Simulation summary

crystal & symmetry & theory & remark & result \\
\hline
MnNi2 & Cmmm & r2SCAN & - & formation energy -0.19 eV atom⁻¹ \\
monoclinic AlB15As8P8 (001) surface & C2 & r2SCAN & may be polar & γ_surf 1.87 J m⁻² \\
rhombohedral TlAsO3 & R-3 & HSE06 & - & computed minimum direct band gap 3.82 eV \\
trigonal Al2GdGe2 & P-3m1 & r2SCAN & - & volume 21.0 A^3/atom \\
tetragonal BiZrCa & P4/nmm & r2SCAN+rVV10 & - & computed bandgap 0.00 eV \\
monoclinic La2Sr2O5 & C2/c & r2SCAN & - & formation energy -3.31 eV atom⁻¹ \\
rhombohedral NbHTe2 & R3m & r2SCAN+rVV10 & - & mass per unit volume 7.04 g/cc; energy relative to competing phases -145 meV atom⁻¹; atomization energy per atom 4.09 eV atom⁻¹ \\
orthorhombic TaLaO4 & Cmc21 & r2SCAN & - & shear modulus μ 72 GPa; E 184 GPa \\